Simulation summary

## Ti4GeC2 (space group Cmcm)
DFT (r2SCAN) results
ρ: 5.30 g/cc
E_compound − E_competing phases: 32 meV atom⁻¹
cohesive energy (E_coh): 6.29 eV per atom
DOS at the Fermi level: 0.44 per eV per atom

## L10 TiGa (space group P4/mmm)
DFT (r2SCAN) results
ρ: 6.33 g/cc
E_compound − E_competing phases: -18 meV atom⁻¹
cohesive energy (E_coh): 4.29 eV per atom
DOS at the Fermi level: 0.61 per eV per atom

## RuPS (space group P213)
r2SCAN+rVV10 results
ρ: 5.93 g/cc
E_compound − E_competing phases: 317 meV atom⁻¹
cohesive energy (E_coh): 4.92 eV per atom
DOS at the Fermi level: 0.87 per eV per atom
lab value: RuPS (arsenopyrite type, P21/c): density = 6.04 g/cm³ (298 K, X-ray density)

## RbLiMoO4 (lithium rubidium molybdate) (space group Cc)
DFT (r2SCAN) results
ρ: 3.25 g/cc
E_compound − E_competing phases: -13 meV atom⁻¹
cohesive energy (E_coh): 5.07 eV per atom

## V5Cr (space group P-3m1)
DFT (r2SCAN) results
ρ: 6.42 g/cc
cohesive energy (E_coh): 4.46 eV per atom
DOS at the Fermi level: 1.14 per eV per atom

## SrZrP2 (space group R-3m)
DFT (r2SCAN) results
ρ: 4.32 g/cc
E_compound − E_competing phases: -28 meV atom⁻¹
cohesive energy (E_coh): 5.00 eV per atom
DOS at the Fermi level: 0.10 per eV per atom

## Ir3Zn2Si (space group P-3m1)
DFT (r2SCAN) results
ρ: 15.43 g/cc
E_compound − E_competing phases: 10 meV atom⁻¹
cohesive energy (E_coh): 5.28 eV per atom
DOS at the Fermi level: 0.17 per eV per atom

## WC-type NbN (space group P-6m2)
DFT (r2SCAN) results
ρ: 8.17 g/cc
E_compound − E_competing phases: 6 meV atom⁻¹
cohesive energy (E_coh): 6.94 eV per atom
DOS at the Fermi level: 0.08 per eV per atom
lab value: NbN (phase not stated): cohesive energy = 7.51 eV per atom; NbN (δ, cubic, Fm-3m): density = 8.3 g/cm³

## Nb2AlC MAX phase (space group P63/mmc)
DFT (r2SCAN) results
ρ: 6.41 g/cc
E_compound − E_competing phases: 1 meV atom⁻¹
cohesive energy (E_coh): 6.61 eV per atom
DOS at the Fermi level: 0.39 per eV per atom
lab value: density = 6.44 g/cm³ (ceramic)

## ZnTi6N4 (space group P63/mmc)
DFT (r2SCAN) results
ρ: 5.34 g/cc
cohesive energy (E_coh): 5.95 eV per atom
DOS at the Fermi level: 0.676 per eV per atom

## Na2Zn2O3 (space group P43212)
DFT (r2SCAN) results
ρ: 4.21 g/cc
E_compound − E_competing phases: -16 meV atom⁻¹
cohesive energy (E_coh): 3.53 eV per atom

## MnAsO4 (manganese(III) arsenate) (space group P21/c)
r2SCAN+U results
ρ: 4.46 g/cc
E_compound − E_competing phases: -3 meV atom⁻¹